According to rev-vdW-DF2, H2O adsorbed on Mo(110) has a ΔZPVE on adsorption of 0.07 eV, a net Bader charge of the adsorbate of -0.02 e, a work function change upon adsorption at one adsorbate per 1.12 nm² of -0.47 eV and a highest harmonic vibrational frequency of the adsorbate of 3614 cm^-1.